Computed values

the Σ31 (651)[-111] symmetric tilt grain boundary in fcc Cu | DFT-PBEsol (remark: not checked against measurements) | separation energy 3.13 J/m²
the Σ59 (553)[1-10] symmetric tilt grain boundary in diamond-cubic Si | DFT-PBEsol (remark: not checked against measurements; may depend on the cell's size) | separation energy 2.89 J/m²
Σ7 (41-50) twin boundary in WC-type WC | RPBE (remark: not checked against measurements) | separation energy 4.09 J/m²
B20 CoSi(001)/F/B20 CoSi(001) junction with 7.8 F atoms/nm², stacking from bottom to top, close-packed rows parallel | DFT (r2SCAN) (remark: this method missed its lab check; an idealized interface; the parted faces rebuild) | work of separation W_sep at the weakest plane 0.68 J/m²
the Σ3 (55-1)/(117)[1-10] asymmetric tilt grain boundary in CsCl-type IrAl | DFT (r2SCAN) (remark: not checked against measurements; a lower structure may exist) | separation energy 3.76 J/m²
Σ3 [1-10]((11-1)/(-1-15)) asymmetric tilt GB of fcc Ir | RPBE (remark: not checked against measurements) | separation energy 3.37 J/m²
Σ59 (7-13)[11-2] symmetric tilt grain boundary in rock-salt TiC | DFT-PBEsol (remark: not checked against measurements) | separation energy 3.20 J/m²
Σ17 (223)[1-10] symmetric tilt grain boundary in fluorite CoSi2 | DFT-PBEsol (remark: not checked against measurements; may include another fault beside the boundary; a lower structure may exist; the work of separation may be too high; may not be converged; may depend on the cell's size; the boundary is a wide layer) | separation energy 2.81 J/m²
hcp Ru(0001) / 12.3 F atoms nm⁻² / hcp Ru(0001), stacking from bottom to top, close-packed rows parallel | RPBE (remark: the same calculation in r2SCAN missed its lab check; an idealized interface) | work of separation W_sep at the weakest plane 0.78 J/m²
coincidence interface of Al3Sc(111) with N-terminated wurtzite AlN(000-1), 4:13 lattice match, 13.9° rotation, strains of 3.2% and 3.2% in AlN | DFT (r2SCAN) (remark: this method missed its lab check; an idealized interface; a lower structure may exist) | work of separation with each face keeping its interfacial atoms 3.52 J/m²
Σ11 (7 7 10)/(1 1 14)[1-10] asymmetric tilt grain boundary in bcc Mo | RPBE (remark: not checked against measurements) | separation energy 3.90 J/m²
Σ13 (31-40)[0001] symmetric tilt grain boundary in hcp Zr | RPBE (remark: not checked against measurements; the work of separation may be too high; may not be converged; may depend on the cell's size; the boundary is a wide layer) | separation energy 2.82 J/m²
Σ51 (551)[1-10] symmetric tilt grain boundary in fluorite NiSi2 | DFT-PBEsol (remark: not checked against measurements) | separation energy 1.98 J/m²
the (11-25)[1-100] symmetric tilt grain boundary in hcp Hf | RPBE (remark: not checked against measurements; a lower structure may exist; may depend on the cell's size) | separation energy 2.92 J/m²
Σ29 (423)[11-2] symmetric tilt grain boundary in bcc W | DFT (r2SCAN) (remark: not checked against measurements) | separation energy 5.12 J/m²
(111)[1-10] symmetrical tilt grain boundary in SnO2 with the rutile structure | DFT-PBEsol (remark: not checked against measurements) | separation energy 2.81 J/m²
(211) twin boundary in MnP-type NiSi | DFT-PBEsol (remark: not checked against measurements) | separation energy 3.38 J/m²
CsCl-type NiAl(110) / 6.9 F atoms nm⁻² / CsCl-type NiAl(110), stacking from bottom to top, close-packed rows parallel | DFT-PBEsol (remark: the same calculation in r2SCAN missed its lab check; an idealized interface; a lower structure may exist) | work of separation W_sep at the weakest plane 2.08 J/m²
asymmetric Σ3 (11-1)/(-1-15) tilt boundary about [1-10] in rock-salt-structured TiN | RPBE (remark: not checked against measurements; a lower structure may exist) | separation energy 1.93 J/m²
Σ9 (552)/(-1-12)[1-10] asymmetric tilt grain boundary in bcc Fe | DFT-PBEsol (remark: not checked against measurements; the boundary has opposed moments; the cleaved cell has opposed moments) | separation energy 4.44 J/m²
fcc Rh(111)/N (3.6 atoms/nm²)/fcc Rh(111) interface, from bottom to top, no twist between close-packed directions, aligned leads | DFT-PBEsol (remark: the same calculation in r2SCAN missed its lab check; an idealized interface) | work of separation W_sep at the weakest plane 3.62 J/m²
the (10-15)[1-210] symmetric tilt grain boundary in hcp Re | DFT-PBEsol (remark: not checked against measurements; may depend on the cell's size) | separation energy 5.49 J/m²
(30-31) twin boundary in WC-type TaN | DFT (r2SCAN) (remark: not checked against measurements; the cut leaves faces that lie above the crystal's plain ones) | separation energy 3.97 J/m²
Σ13 [001] STGB on the (320) plane in BCC Ta | RPBE (remark: not checked against measurements) | separation energy 3.52 J/m²